Within r2SCAN, HfRhCuZn (No. 216) is found to have a formation energy per atom of -0.45 eV/atom. V2PdAgS4 (No. 164) was studied in r2SCAN, where its formation energy per atom equals -0.84 eV/atom.